DFT results

HSE06 hybrid DFT predicts that the Vac_{Zr}-Vac_{O} complex in monoclinic zirconium dioxide (charge -1, spin 1/2, on the O site with 3 Zr at a mean 2.09 Å, about C1 symmetry, nucleus: Zr with 7 O at 2.04 to 2.28 Å, 4.55 Å from the atom with the most spin) (remark: this charge is never the stable one; the isotropic part is numerically unsure by about 3 MHz; the isotropic part lacks core polarization) has a principal ⁹¹Zr hyperfine value (smallest in size) of -0.95 MHz, a principal ⁹¹Zr hyperfine value (middle in size) of -1.03 MHz and a principal ⁹¹Zr hyperfine value (largest in size) of -1.93 MHz.

HSE06 hybrid DFT predicts that the H_{i}-F_{O} complex in ordered Hf0.5Zr0.5O2 (space group Pc, No. 7) (polar orthorhombic phase, Hf and Zr in alternate (001) planes, charge +1, spin 1/2, on the O site with 1 Hf and 2 Zr at a mean 2.11 Å, about C1 symmetry, nucleus: Zr with 7 O at 2.07 to 2.21 Å, 3.34 Å from the atom with the most spin) (remark: hardly checked against measurements for such a metal; this charge is never the stable one; much of the isotropic part may be the PAW potential's error; the isotropic part is numerically unsure by about 3 MHz; the orbital term is left out, and may be large; the isotropic part lacks core polarization) has a principal ⁹¹Zr hyperfine value (smallest in size) of 11.0 MHz, a principal ⁹¹Zr hyperfine value (middle in size) of 17.1 MHz and a principal ⁹¹Zr hyperfine value (largest in size) of 20.3 MHz.